DFT results

Formula; Symmetry; System; Functional; Remark; Result; measured
SbAs; R3m; (11-20) surface, 8.1 Å film; DFT-PBE; doubtful; density of states within about 0.2 eV of the Fermi energy 0.096 states/eV per atom; -
TiZrSi2; Pmn21, #31; vanadium at the titanium position, 1 in every 8 substituted; DFT-PBE; -; ΔE_sub 0.91 eV; -
W3MoS6Se2; Cm; sheet, 2 layers; HSE03; doubtful; ionisation energy 5.81 eV; -
Nb2AsP; Pc, #7; -; DFT-PBE; -; "a 4.826 Å; b 4.826 Å; unit-cell edge length c 6.277 Å; density 7.176 g/cm³; mean nearest-neighbor separation 2.570 Å; conventional unit cell angle β 112.6 °"; -
AlCuAg; Imm2, #44; -; DFT (LDA); -; density of states within about 0.4 eV of the Fermi energy 0.234 states/eV per atom; -
fluorite-type platinum dialuminide(110) slab; Fm-3m, #225; film 12.5 angstroms in thickness; rev-vdW-DF2; -; calculated electronic band gap 0.00 eV; bulk PtAl2 (Fm-3m): band gap 0 eV (a metal, no gap)
RuTiO4; Cmmm, #65; indium at the titanium position, 1 in every 4 substituted; DFT (LDA); doubtful: it includes the strain energy of another functional's geometry; ΔE_sub 4.96 eV; -
TiHfSe4; C2/m, #12; atomically thin sheet, 1 ML; DFT (r2SCAN); doubtful: it includes the strain energy of another functional's geometry; E_form -1.39 eV atom⁻¹; -
Be3Te2S; Cc, #9; -; DFT-PBEsol; -; volume 19.2 A^3/atom; -
Zn4TeSe3; P-43m; -; PET-MAD-S 1.6 (machine-learned potential); -; bulk modulus B 56 GPa; -
Pb2SSe; R-3m, #166; -; DFT-PBE; -; volume 28.5 A^3/atom; -
C15 Ni2Sc; -; hafnium at the scandium position, dopant: Hf, 12.5%; DFT-PBEsol; doubtful: the average over energy may be far from the value at the Fermi level itself, and can even change the other way; density of states within about 0.4 eV of the Fermi energy 0.768 states/eV per atom; -
zirconium silicate (ZrSiO4); I41/amd, #141; (110) surface, film 4.6 angstroms in thickness; DFT (LDA); -; ionisation energy 8.07 eV; -
GaTh2; I4/mcm, #140; -; r2SCAN+D3(BJ)-ATM+SOC; -; density of states within about 0.4 eV of the Fermi energy 0.966 states/eV per atom; -
Ga4As3P; P-43m; -; DFT-PBEsol; -; a 5.605 Å; -
MoSSe; Cm, #8; atomically thin sheet, 1 ML; GLLB-SC; -; calculated Eg^dir 2.129 eV; -
TaMoS4; P-6m2; Nb substituting for Mo, under -1.2% of biaxial strain in the (0001) plane, 1 in 4; PET-OMat-S (machine-learned potential); doubtful: it includes the strain energy of another functional's geometry; ΔE_sub -0.38 eV; -
SnSi4; C2/m, #12; -; GFN1-xTB (tight binding); -; volume 23.6 A^3/atom; -
NiFe2; I4/mmm, #139; -; DFT-PBE; -; "density of states within about 0.4 eV of the Fermi energy 0.862 states/eV per atom; electron spin polarization in an energy window around EF -26.84 %; highest spin moment of any atom 2.563 Bohr magnetons"; -
Hg5S4Te; I-4m2, #119; bismuth at the tellurium position, 1 in every 5 substituted; DFT-PBEsol; doubtful: the moment doesn't fit the electron count, so bands are partly filled on this k-mesh; "total magnetization of the cell 0.751 Bohr magnetons; highest spin moment of any atom 0.123 Bohr magnetons"; -
CrMoW2N4(010) slab; Cm, #8; film 4.2 angstroms in thickness; SevenNet-l3i5 (machine-learned potential); -; E_surf 1.72 J m-2; -
ZnMgO2(11-20) slab; R3m, #160; film 6.5 angstroms in thickness; PBE+D3(BJ); doubtful: it includes the strain energy of another functional's geometry; E_surf 1.64 J m-2; -
VSe2; P-3m1; sheet, 2 layers; rev-vdW-DF2; -; density of states within about 0.2 eV of the Fermi energy 0.800 states/eV per atom; -
Al2In2PAs3; Pmm2, #25; -; DFT-PBEsol; -; elastic-constant Debye temperature TD 310.9 K; -